r2SCAN gives BiIn2NiS6 [P2_1/m] (remark: With all its spins parallel, the crystal lies 27 meV per spin above this order in r2SCAN+rVV10, which is far less than in the model. So its spins don't follow the model, and none of these values can be relied on) a mean local plus induced spin moment per Ni atom of 0.44 Bohr magnetons.